First-principles data

- ScAl₂InN₄ [Cmmm]: optB88-vdW cell volume per atom 10.7 Å3/atom
- Ru₂Pt [Immm], (010) surface plane, 7.6 Å thick layer: DFT-r2SCAN surface formation energy 3.07 J/m²
- Li₅TlIn [R3m], (112̄0) surface plane, 11.4 Å thick layer: DFT-r2SCAN (remark: doubtful: it includes the strain energy of another functional's geometry) surface formation energy 0.70 J/m²
- zinc monoxide, neutral Cu in an interstitial position (Cuᵢ), in the zinc-rich limit, using a cell of 36 atoms: MACE-MPA-0+D3(BJ) (machine-learned potential) formation energy 3.38 eV
- anatase-type zirconium(IV) oxide, (110) surface plane, 5.6 Å thick layer: DFT-PBE E_vac − E_VBM 6.57 eV
- In₂GaAlN₄ [Pm]: DFT (LDA) calculated largest energy gap near the Fermi level 0.887 eV, calculated occupied-unoccupied gap 0.887 eV
- NaLaTe2 [R-3m], (10-10) surface, 7.9 Å film: HSE06@PBE E_vac − E_VBM 5.62 eV
- HfNbZr₂Ti₂N₆ [Pm]: DFT-PBEsol D(E) averaged from about 0.4 eV below to about 0.4 eV above EF 0.411 states/eV per atom